Computed values

According to OFR2, a neutral H interstitial in α-SnF2 [C2/c] (48-atom cell) has a calculated largest energy gap near the Fermi level of 2.124 eV and a calculated E_LUMO − E_HOMO of 0.627 eV.

According to HISS, a cobalt-on-hafnium substitution (Co_Hf) in hafnium oxide [P4_2/nmc] (12.5% Co doping) (remark: doubtful) has a calculated largest energy gap near the Fermi level of 3.285 eV. When undoped HfO2 (monoclinic, P21/c) is measured, the band gap is 5.8 eV.

At the r2SCAN meta-GGA level, a hafnium-on-niobium substitution (Hf_Nb) (site 3 of 6) in Nb2AsP [Cm] (16.7% Hf doping) shows a D(E) averaged from about 0.4 eV below to about 0.4 eV above E_F of 0.461 states/eV per atom.

According to WC, the (100) facet of barium calcium cadmium antimonide (BaCaCdSb2) [Cmc2_1] (7.1 Å slab) (remark: doubtful: it includes the strain energy of another functional's geometry) has a surface energy σ of 0.81 J/m^2.

According to GGA-PBEsol, ScTlGeCl6 [P312] has a calculated bandgap energy of 2.92 eV.

At the r2SCAN+rVV10 level, a 2D form of 2H-tungsten ditelluride (1-layer) shows an ionization potential (IP) of 4.88 eV.

At the r2SCAN meta-GGA level, the (100) hafnium germanate surface [I4_1/amd] (10.0 Å slab) shows an ionization potential (IP) of 7.55 eV.

According to r2SCAN meta-GGA, Zn substituting for Fe in HfFeAl5 [P4/mmm] (1 in 4) has a substitutional energy of 1.14 eV.